Mo1 S2 Se2 W1 (P-6m2, No. 187) | r2SCAN+D3(BJ) | conduction-band effective mass 0.59 m0
Br3 Cs2 I3 Sn1 (Fmm2, No. 42) | DFT (PBE) | calculated minimum direct band gap 0.579 eV [expt.: Br3 Cs2 I3 Sn1 (cubic, Fm-3m): band gap 1.43 eV]
MnRu2NiAl4 (Cmmm) | DFT (PBE) | net magnetic moment μ 0.26 μ_B/atom
Cu2 I1 P1 (R-3m, No. 166) | PET-OMat-S (machine-learned potential) | Voigt–Reuss–Hill shear modulus 19.87 GPa | E_Hill 53.73 GPa | elastic constant C11 109.9 GPa | elastic constant C12 49.45 GPa | elastic constant C13 45.18 GPa | elastic constant C33 66.30 GPa